Calculated properties

Q: What does PBEsol give for a (001)-oriented film of GaPdSc (about 8 Å thick, with Al for the outermost Ga)?
A: The ⟨d$_{NN}$⟩ is 2.555 Å, the vertical distance between the top and bottom atoms is 6.425 Å and the first-neighbor distance from a substitutional site to the film's host atoms is 2.455 Å.

Task: estimate the r2SCAN result for the (100) face of monoclinic CuCa$_{2}$F$_{8}$ [C2/m] (13.3 Å film).
Answer: ⟨d$_{NN}$⟩ 1.970 Å, vertical distance between the film's topmost and bottommost nuclei 11.31 Å and minimum interatomic distance 1.744 Å

Q: What does r2SCAN give for the (100) surface of Sc3Si [Pnma] (10.7 Å film)?
A: The ⟨d$_{NN}$⟩ is 2.716 Å, the vertical distance between the film's topmost and bottommost nuclei is 9.778 Å and the minimum interatomic distance is 2.646 Å.

Q: What does PBEsol give for a (001)-oriented film of Al$_{2}$Cr (about 12 Å thick, with Mg for the outermost Al)?
A: The ⟨d$_{NN}$⟩ is 2.610 Å, the vertical distance between the top and bottom atoms is 10.74 Å and the first-neighbor distance from a substitutional site to the film's host atoms is 2.829 Å.

Task: estimate the PBEsol result for a (100) film of Ti5Sn (about 8 Å thick, with Zr for the outermost Ti).
Answer: ⟨d$_{NN}$⟩ 2.854 Å, vertical distance between the top and bottom atoms 6.617 Å and first-neighbor distance from a substitutional site to the film's host atoms 2.862 Å

Q: What does r2SCAN give for the (010) face of orthorhombic Cu$_{2}$SiSeTe$_{2}$ [Cmc2$_{1}$] (3.5 Å film)?
A: The ⟨d$_{NN}$⟩ is 2.340 Å, the vertical distance between the film's topmost and bottommost nuclei is 1.994 Å and the minimum interatomic distance is 2.210 Å.

Q: What does PBEsol give for a (100)-oriented film of NiCuO$_{2}$ (about 7 Å thick (on the ordered crystal's own axes), with Li for the outermost Cu)?
A: The ⟨d$_{NN}$⟩ is 1.899 Å, the vertical distance between the top and bottom atoms is 4.550 Å and the first-neighbor distance from a substitutional site to the film's host atoms is 1.936 Å.

Q: What does r2SCAN give for the (10-11) surface of IrPt3Ni3 [R-3] (11.0 Å film)?
A: The ⟨d$_{NN}$⟩ is 2.509 Å, the vertical distance between the film's topmost and bottommost nuclei is 10.16 Å and the minimum interatomic distance is 2.458 Å.

Q: What does r2SCAN give for the (110) surface of MoNi2Zn [P4/mmm] (9.3 Å film)?
A: The ⟨d$_{NN}$⟩ is 2.490 Å, the vertical distance between the film's topmost and bottommost nuclei is 7.732 Å and the minimum interatomic distance is 2.416 Å.

Task: estimate the HSE06 result for the (100) face of tetragonal CuYOSe [P4/nmm] (9.6 Å film).
Answer: ⟨d$_{NN}$⟩ 2.283 Å, vertical distance between the film's topmost and bottommost nuclei 7.935 Å and minimum interatomic distance 2.086 Å

Task: estimate the r2SCAN result for the (001) face of cubic SnTa [P2$_{1}$3] (13.5 Å film).
Answer: ⟨d$_{NN}$⟩ 2.761 Å, vertical distance between the film's topmost and bottommost nuclei 12.31 Å and minimum interatomic distance 2.680 Å

Task: estimate the r2SCAN result for the (110) face of tetragonal Ga$_{3}$AuSc$_{4}$ [P4/mmm] (9.4 Å film).
Answer: ⟨d$_{NN}$⟩ 2.848 Å, vertical distance between the film's topmost and bottommost nuclei 7.425 Å and minimum interatomic distance 2.753 Å

Task: estimate the r2SCAN result for the (11$\bar{2}$0) face of hexagonal SnHgCa [P6$_{3}$mc] (9.6 Å film).
Answer: ⟨d$_{NN}$⟩ 2.930 Å, vertical distance between the film's topmost and bottommost nuclei 7.778 Å and minimum interatomic distance 2.807 Å

Q: What does r2SCAN give for the (010) face of orthorhombic Zn$_{5}$NiSc$_{6}$ [Cmmm] (20.8 Å film)?
A: The ⟨d$_{NN}$⟩ is 2.776 Å, the vertical distance between the film's topmost and bottommost nuclei is 18.68 Å and the minimum interatomic distance is 2.587 Å.

Q: What does r2SCAN give for the (10$\bar{1}$0) face of hexagonal SnNiMn [P6$_{3}$/mmc] (11.2 Å film)?
A: The ⟨d$_{NN}$⟩ is 2.591 Å, the vertical distance between the film's topmost and bottommost nuclei is 10.40 Å and the minimum interatomic distance is 2.435 Å.

Q: What does PBEsol give for the (100) face of tetragonal BiAgCs$_{2}$Cl$_{6}$ [I4/m] (7.5 Å film)?
A: The ⟨d$_{NN}$⟩ is 2.674 Å, the vertical distance between the film's topmost and bottommost nuclei is 7.251 Å and the minimum interatomic distance is 2.336 Å.

Task: estimate the r2SCAN result for the (100) face of tetragonal ScYSi [I4/mmm] (8.3 Å film).
Answer: ⟨d$_{NN}$⟩ 2.853 Å, vertical distance between the film's topmost and bottommost nuclei 6.962 Å and minimum interatomic distance 2.712 Å

Task: estimate the r2SCAN result for the (110) surface of TaNbNi [Fmmm] (8.4 Å film).
Answer: ⟨d$_{NN}$⟩ 2.527 Å, vertical distance between the film's topmost and bottommost nuclei 7.298 Å and minimum interatomic distance 2.417 Å

Task: estimate the PBEsol result for a (001)-oriented film of W$_{6}$V$_{5}$Ta (about 13 Å thick ({110} on the underlying cubic axes), with Hf for the outermost V).
Answer: ⟨d$_{NN}$⟩ 2.644 Å, vertical distance between the top and bottom atoms 11.35 Å and first-neighbor distance from a substitutional site to the film's host atoms 2.656 Å

Task: estimate the PBEsol result for the (100) face of orthorhombic CuNi$_{3}$ [Imm2] (6.1 Å film).
Answer: ⟨d$_{NN}$⟩ 2.375 Å, vertical distance between the film's topmost and bottommost nuclei 4.900 Å and minimum interatomic distance 2.334 Å

Task: estimate the r2SCAN result for the (10$\bar{1}$0) face of hexagonal Sn$_{3}$NiRu$_{2}$Sc$_{3}$ [P$\bar{6}$2m] (19.2 Å film).
Answer: ⟨d$_{NN}$⟩ 2.690 Å, vertical distance between the film's topmost and bottommost nuclei 17.66 Å and minimum interatomic distance 2.605 Å

Q: What does HSE06 give for the (11$\bar{2}$0) face of lithium niobate-type TiMgO$_{3}$ (10.1 Å film)?
A: The ⟨d$_{NN}$⟩ is 1.868 Å, the vertical distance between the film's topmost and bottommost nuclei is 9.413 Å and the minimum interatomic distance is 1.710 Å.

Q: What does r2SCAN give for the (110) surface of ZrCuGa [F-43m] (6.3 Å film)?
A: The ⟨d$_{NN}$⟩ is 2.521 Å, the vertical distance between the film's topmost and bottommost nuclei is 4.279 Å and the minimum interatomic distance is 2.482 Å.

Task: estimate the r2SCAN result for the (010) face of orthorhombic Sn$_{2}$Au$_{3}$ [Fdd2] (7.0 Å film).
Answer: ⟨d$_{NN}$⟩ 2.770 Å, vertical distance between the film's topmost and bottommost nuclei 5.628 Å and minimum interatomic distance 2.711 Å

Task: estimate the r2SCAN result for the (0001) surface of VNi3 [P63/mmc] (8.2 Å film).
Answer: ⟨d$_{NN}$⟩ 2.416 Å, vertical distance between the film's topmost and bottommost nuclei 6.065 Å and minimum interatomic distance 2.400 Å

Q: What does r2SCAN give for the (010) surface of Pd2NiTe4 [C2/m] (10.2 Å film)?
A: The ⟨d$_{NN}$⟩ is 2.591 Å, the vertical distance between the film's topmost and bottommost nuclei is 8.373 Å and the minimum interatomic distance is 2.457 Å.

Task: estimate the HSE06 result for the (010) face of monoclinic Ga$_{2}$In$_{3}$P$_{4}$Sb [Cm] (8.2 Å film).
Answer: ⟨d$_{NN}$⟩ 2.448 Å, vertical distance between the film's topmost and bottommost nuclei 7.199 Å and minimum interatomic distance 2.318 Å

Q: What does r2SCAN give for the (100) face of tetragonal AlNiScN [P4/nmm] (9.9 Å film)?
A: The ⟨d$_{NN}$⟩ is 2.066 Å, the vertical distance between the film's topmost and bottommost nuclei is 9.007 Å and the minimum interatomic distance is 1.861 Å.

Task: estimate the r2SCAN result for the (001) face of cubic InIr$_{4}$Se$_{8}$ [F$\bar{4}$3m] (15.9 Å film).
Answer: ⟨d$_{NN}$⟩ 2.475 Å, vertical distance between the film's topmost and bottommost nuclei 13.77 Å and minimum interatomic distance 2.369 Å

Task: estimate the r2SCAN result for the (101) face of tetragonal W$_{4}$VSi$_{3}$ [I4/mcm] (8.6 Å film).
Answer: ⟨d$_{NN}$⟩ 2.503 Å, vertical distance between the film's topmost and bottommost nuclei 7.260 Å and minimum interatomic distance 2.420 Å

Task: estimate the HSE06 result for the (11$\bar{2}$0) face of rhombohedral ZnSe [R3m] (4.0 Å film).
Answer: ⟨d$_{NN}$⟩ 2.381 Å, vertical distance between the film's topmost and bottommost nuclei 2.391 Å and minimum interatomic distance 2.378 Å

Q: What does PBEsol give for a (100)-oriented film of Ga$_{2}$Ni$_{2}$Ca (about 8 Å thick, with Li for the outermost Ca)?
A: The ⟨d$_{NN}$⟩ is 2.402 Å, the vertical distance between the top and bottom atoms is 6.243 Å and the first-neighbor distance from a substitutional site to the film's host atoms is 2.762 Å.